CsRbK4O3 (I4mm, #107) | r²SCAN | enthalpy of formation -1.12 eV per atom
K2CaSnO4 (C2/m, #12) | r²SCAN | enthalpy of formation -2.15 eV per atom
RbPt3B2 (P6/mmm, #191) | r²SCAN | enthalpy of formation -0.22 eV per atom
Pt2Sn3Sb3 (R-3, #148) | r²SCAN | enthalpy of formation -0.39 eV per atom
C15 YFe2 (Fd-3m, #227) | r²SCAN | enthalpy of formation 0.04 eV per atom
Li2CrO2 (Immm, #71) | r2SCAN+rVV10 | enthalpy of formation -2.04 eV per atom
Li2Au3Zn2 (I213) | GGA-PBE | enthalpy of formation -0.34 eV per atom
W2Os5SiB2 (P4/mbm) | GGA-PBE | enthalpy of formation -0.23 eV per atom